the gas-phase ligand exchange WH2Cp2 + Al(C2H5)3 → WH(C2H5)Cp2 + AlH(C2H5)2 was studied in ωB97X-D3(BJ), where its W-C distance (new bond in the first product) equals 2.24 Å, its W-C Mayer bond order (new bond in the first product) equals 0.96, its Hirshfeld charge on the W in the first product equals 0.26 e, its Al-H distance (new bond in the second product) equals 1.60 Å, its Al-H Mayer bond order (new bond in the second product) equals 0.95 and its Hirshfeld charge on the Al in the second product equals 0.54 e. Within ωB97X-D3(BJ), the pre-reactive complex for the protonolysis reaction W(CH3)6 + HCOOH → W(HCOO)(CH3)5 + CH4 in the gas phase (multiplicity: singlet) is found to have a W-C distance (bond that the reaction breaks) of 2.23 Å, a W-C Mayer bond order (bond that the reaction breaks) of 1.04, a H-O distance (bond that the reaction breaks) of 0.98 Å, a H-O Mayer bond order (bond that the reaction breaks) of 0.90, a W-O distance (bond that the reaction forms) of 2.43 Å and a W-O Mayer bond order (bond that the reaction forms) of 0.26.